| Crystal | Symmetry | System | Method | Result | observed |
|---|---|---|---|---|---|
| rhombohedral Li1 O6 Sc1 Ti2 | No. 146 | - | DFT-r2SCAN | calculated density 3.88 g/cm3; energy relative to competing phases 30 meV per atom; cohesive energy 6.50 eV atom⁻¹ | - |
| α-V2O5 | - | - | r²SCAN+U | calculated density 3.38 g/cm3; energy relative to competing phases 11 meV per atom | density = 3.357 g/cm³ |
| HgBe4Te2Se2 | P3m1 | - | DFT-r2SCAN | calculated density 5.54 g/cm3; energy relative to competing phases 86 meV per atom; cohesive energy 3.34 eV atom⁻¹ | - |
| rhombohedral Fe3 Ru1 S8 | No. 148 | - | r²SCAN+rVV10 | calculated density 5.38 g/cm3; energy relative to competing phases 18 meV per atom; cohesive energy 4.43 eV atom⁻¹ | - |
| tetragonal Al1 Au1 Te2 | No. 122 | - | DFT-r2SCAN | calculated density 6.63 g/cm3; cohesive energy 3.23 eV atom⁻¹ | - |
| hexagonal Bi1 Mg2 N1 | No. 194 | - | DFT-r2SCAN | calculated density 6.42 g/cm3; energy relative to competing phases 26 meV per atom; cohesive energy 3.25 eV atom⁻¹; electronic density of states at the Fermi level N(EF) 0.09 per eV per atom | - |
| Sr6PbFe4O10Cl6 | P4/mmm | - | r²SCAN+U | calculated density 4.51 g/cm3; energy relative to competing phases 42 meV per atom | - |
| tetragonal O4 Sb1 Sc1 | No. 109 | - | DFT-r2SCAN | calculated density 5.39 g/cm3; cohesive energy 5.52 eV atom⁻¹ | - |
| tetragonal O3 Rb2 Sn2 | No. 134 | - | DFT-r2SCAN | calculated density 4.67 g/cm3; energy relative to competing phases -62 meV per atom; cohesive energy 3.93 eV atom⁻¹ | - |
| tetragonal Ag3 Cl4 O1 Y1 | No. 129 | - | DFT-r2SCAN | calculated density 5.16 g/cm3; energy relative to competing phases 20 meV per atom; cohesive energy 3.86 eV atom⁻¹ | - |
| tetragonal Pd8 S1 Si1 | No. 81 | - | DFT-PBEsol | calculated density 10.48 g/cm3; energy relative to competing phases 29 meV per atom; electronic density of states at the Fermi level N(EF) 0.54 per eV per atom | - |
| monoclinic B2 Be2 O5 | No. 5 | - | DFT-r2SCAN | calculated density 3.12 g/cm3; energy relative to competing phases 64 meV per atom; cohesive energy 6.50 eV atom⁻¹ | - |
| orthorhombic Cl2 Cu1 | No. 61 | - | DFT-r2SCAN | calculated density 3.33 g/cm3; energy relative to competing phases 32 meV per atom; cohesive energy 2.89 eV atom⁻¹ | Cl2 Cu1 (C2/m): cohesive energy = 2.85 eV per atom (heats of formation); Cl2 Cu1 (phase not stated): density = 3.4 g/cm³ (monoclinic crystals) |
| orthorhombic Au1 O4 Pd3 | No. 65 | - | DFT-r2SCAN | calculated density 9.17 g/cm3; energy relative to competing phases 62 meV per atom; cohesive energy 3.79 eV atom⁻¹; electronic density of states at the Fermi level N(EF) 0.05 per eV per atom | - |
| orthorhombic Cu1 Na4 O3 | No. 71 | - | r²SCAN+U | calculated density 2.68 g/cm3; energy relative to competing phases 89 meV per atom | - |
| Rh2As | Fm-3m | - | DFT-r2SCAN | calculated density 10.09 g/cm3; energy relative to competing phases -117 meV per atom; electronic density of states at the Fermi level N(EF) 0.34 per eV per atom | - |
| rhombohedral Bi2 Ga5 | No. 166 | - | r²SCAN+D4 | calculated density 8.09 g/cm3; energy relative to competing phases 155 meV per atom; electronic density of states at the Fermi level N(EF) 0.41 per eV per atom | - |
| cubic Al1 La1 O6 Sr1 Ti1 | No. 216 | - | DFT-r2SCAN | calculated density 5.81 g/cm3; energy relative to competing phases 12 meV per atom; cohesive energy 6.63 eV atom⁻¹ | - |
| hexagonal Ga2 In1 Ni3 | No. 187 | - | DFT-r2SCAN | calculated density 7.94 g/cm3; energy relative to competing phases 44 meV per atom; cohesive energy 3.97 eV atom⁻¹; electronic density of states at the Fermi level N(EF) 0.37 per eV per atom | - |
| orthorhombic Cs3 N1 O3 W1 | No. 19 | - | DFT-r2SCAN | calculated density 5.38 g/cm3; energy relative to competing phases -64 meV per atom; cohesive energy 4.70 eV atom⁻¹ | - |
| Zr8Al4C11 | R-3m | - | DFT-r2SCAN | calculated density 5.57 g/cm3; energy relative to competing phases 23 meV per atom; cohesive energy 7.01 eV atom⁻¹; electronic density of states at the Fermi level N(EF) 0.13 per eV per atom | - |
| rutile RhO2 | - | - | DFT-r2SCAN | calculated density 7.18 g/cm3; energy relative to competing phases -211 meV per atom; cohesive energy 4.65 eV atom⁻¹; electronic density of states at the Fermi level N(EF) 0.43 per eV per atom | density = 7.2 g/cm³ |
| Sc2MoAs2S2 | R3m | - | DFT-r2SCAN | calculated density 4.55 g/cm3; energy relative to competing phases 120 meV per atom; cohesive energy 4.95 eV atom⁻¹ | - |
| Y2Sc2Zr2BeB11 | P-6m2 | - | DFT-r2SCAN | calculated density 4.83 g/cm3; energy relative to competing phases 74 meV per atom; electronic density of states at the Fermi level N(EF) 0.28 per eV per atom | - |
| monoclinic La1 Na1 O4 Zn2 | No. 14 | - | DFT-r2SCAN | calculated density 5.80 g/cm3; energy relative to competing phases 32 meV per atom; cohesive energy 4.65 eV atom⁻¹ | - |
| hexagonal Nb1 Se2 | No. 194 | - | vdW-DF-cx | calculated density 6.63 g/cm3; energy relative to competing phases -30 meV per atom; electronic density of states at the Fermi level N(EF) 0.90 per eV per atom | density = 6.3 g/cm³ (2H) |
| triclinic As5 Cd1 Cu1 Ge1 Si1 Sn1 | No. 1 | - | r²SCAN+rVV10 | calculated density 5.43 g/cm3; energy relative to competing phases 17 meV per atom; cohesive energy 3.41 eV atom⁻¹ | - |
| LiCrTe2 | I41/amd | - | DFT-r2SCAN | calculated density 5.51 g/cm3; energy relative to competing phases 131 meV per atom; cohesive energy 3.02 eV atom⁻¹; electronic density of states at the Fermi level N(EF) 0.37 per eV per atom | - |
| orthorhombic Hf1 O5 Y2 | No. 63 | - | DFT-r2SCAN | calculated density 5.84 g/cm3; energy relative to competing phases 50 meV per atom; cohesive energy 7.43 eV atom⁻¹ | - |
| Pb2Se11 | P21212 | - | r²SCAN+rVV10 | calculated density 5.84 g/cm3; energy relative to competing phases 24 meV per atom; cohesive energy 2.95 eV atom⁻¹ | - |
| orthorhombic F6 Hf1 Sr1 | No. 67 | without spin polarization | DFT-r2SCAN | calculated density 5.81 g/cm3; cohesive energy 5.87 eV atom⁻¹ | - |
| orthorhombic As1 Nd1 Se1 | No. 62 | - | r²SCAN+rVV10 | calculated density 6.86 g/cm3; energy relative to competing phases 26 meV per atom | - |